Ta4BTe8 (Pbam), interstitial C by r²SCAN+rVV10 (remark: with the framework broken) -> binding energy (BE) of one additional C atom -1.37 eV
LaNi₅Ge₃ (No. 63), Cᵢ by DFT (r2SCAN) -> binding energy (BE) of one additional C atom -2.08 eV, volume occupied by a single inserted C atom 7.5 Å³, change in the cell's net magnetic moment due to a single carbon interstitial 0.00 Bohr magnetons